Computed values

Compound  Case  Functional  Result
reaction NiCp2(g) + SiH2I2(g) → NiSi(s) + 2 CpH(g) + I2(g)  -  CCSD(T) with measured sublimation enthalpies and rev-vdW-DF2's formation energy of the solid  298 K reaction enthalpy 0.07 eV
cubic boron nitride  Mn replacing B, charge -1, spin 5/2, about Td symmetry, nucleus: N with 3 B at 1.50 Å and 1 Mn at 1.86 Å, 1.86 Å from the atom with the most spin, mean of 4 alike  HSE06  ¹⁴N isotropic hyperfine coupling constant -0.63 MHz; ¹⁴N dipolar HFCC A_dip (A∥ = A_iso + 2A_dip) 0.75 MHz; ¹⁴N nuclear quadrupole coupling constant -2.74 MHz; ηQ 0.00; spin density integrated over the atom's Voronoi cell 0.088 electrons; integrated s spin density inside the atomic PAW sphere -0.001 electrons